Calculated properties

formula & symmetry & method & remark & mixing energy relative to In and Al in the I4/mmm structure [meV per atom] \\
\hline
In$_{3}$Al & I4/mmm & PET-MAD-S 1.6 (machine-learned potential) & doubtful: it relaxed to a cell whose proportions differ from the given one's by over 8% & 133.8 \\